Calculated properties

Ir2VO7 (P21/c) | r2SCAN+rVV10 | ΔH$_f$ -1.45 eV/atom
monoclinic calcium magnesium oxide Ca$_2$MgO$_3$ (P2$_1$/m) | r2SCAN | volume 12.3 A^3/atom
rhombohedral manganese palladium chloride MnPdCl$_6$ (R$\bar{3}$) | HSE06 | computed direct band gap 1.96 eV | mass density 3.46 g/cm³ | energy above the lowest-energy combination of other phases 114 meV atom⁻¹
GeMoO4 (P-421m) | r2SCAN | ΔH$_f$ -1.91 eV/atom
tetragonal yttrium zinc hydride Y$_7$Zn$_2$H$_{10}$ (I4/mmm) | r2SCAN | volume 14.1 A^3/atom
CuCoF3 (Pmma) | r2SCAN+U | ΔH$_f$ -1.81 eV/atom
Rh5Pt (Cmmm) | r2SCAN+DMFT at 600 K with a fixed double counting | share of the density of states projected onto magnetic ions at the poorer gap edge in dynamical mean-field theory (0 if there is no gap or a wide band sets it) 0.00 %
tetragonal Sr$_2$N$_2$Se (I4$_1$/amd) | HSE06 | average altermagnetic spin splitting (HSE06) 0.056 eV
rhombohedral lanthanum indium nitride La$_2$In$_3$N$_5$ (R$\bar{3}$m) | r2SCAN | ΔH$_f$ -0.53 eV/atom
monoclinic zinc molybdenum oxide Zn$_2$MoO$_5$ (P2$_1$/c) | r2SCAN | mass density 4.53 g/cm³ | energy above the lowest-energy combination of other phases 68 meV atom⁻¹ | atomization energy per atom 4.68 eV/atom
monoclinic titanium tantalum nitride Ti$_3$Ta$_2$N$_4$ (C2) | r2SCAN | volume 10.8 A^3/atom
MgAl(PO4)F2 (Pna21) | r2SCAN | net magnetic moment μ 0.00 Bohr magnetons per atom
beta-Li$_3$PO$_4$ (Pmn2$_1$) | G0W0 with the Bethe-Salpeter equation (from r2SCAN) | lowest G₀W₀-BSE excitation energy at Q = 0 8.72 eV | computed electron–hole binding energy counted in the optical gap E$_{opt}$ 1.31 eV
Mn3PtSi4 (R3) | r2SCAN (remark: the magnetic order is undecided) | largest atomic magnetic moment 2.30 Bohr magnetons | volume magnetization μ$_{0M}$ 0.73 T | magnitude of the spin polarization at the Fermi level 28 % | energy of the lowest non-ferromagnetic order relative to the ferromagnetic state 1 meV per magnetic atom
trigonal CuGe$_2$Sb$_2$ (P3m1) | r2SCAN+rVV10 | mass density 6.52 g/cm³ | energy above the lowest-energy combination of other phases 40 meV atom⁻¹ | atomization energy per atom 3.53 eV/atom | D(E$_F$) 0.23 per eV per atom
LaAu2Pb2 (P4/nmm) | r2SCAN | volume 26.7 A^3/atom
triclinic La$_2$Fe$_2$GaGe$_2$Si (P1) | r2SCAN | incompressibility 91 GPa
TiGeMoO6 (P-1) | HSE06 | largest atomic magnetic moment 0.52 Bohr magnetons | volume magnetization μ$_{0M}$ 0.00 T
trigonal tin telluride Sn$_5$Te$_4$ (P$\bar{3}$1m) | r2SCAN+rVV10 | volume 30.8 A^3/atom
cubic magnesium titanium telluride MgTi$_2$Te$_4$ (Fd$\bar{3}$m) | r2SCAN+rVV10 | ΔH$_f$ -0.84 eV/atom
tetragonal gallium nitride Ga$_3$N$_2$ (P$\bar{4}$m2), spin polarisation off | r2SCAN | mass density 6.05 g/cm³ | atomization energy per atom 4.11 eV/atom | D(E$_F$) 0.04 per eV per atom
cubic potassium vanadium hydride KVH$_3$ (Pm$\bar{3}$m) | r2SCAN+rVV10 | computed E$_g$ 2.53 eV
hexagonal ScBeCF (P6$_3$mc) | r2SCAN | incompressibility 138 GPa
tetragonal Th$_2$SbON (I$\bar{4}$m2) | r2SCAN+rVV10 | mass density 9.76 g/cm³ | energy above the lowest-energy combination of other phases -75 meV atom⁻¹ | atomization energy per atom 7.13 eV/atom; vs expt.: Th2SbON ((Na0.25Bi0.75)2O2Cl type, I4/mmm): density 9.76 g/cm³ (oxygen saturated, X-ray density)